Ca₂LaTaO₆ in No. 148 (constrained to the Sr₂LaTaO₆ lattice) was studied in DD-RSH-CAM+SOC, where its computed energy band gap equals 6.44 eV.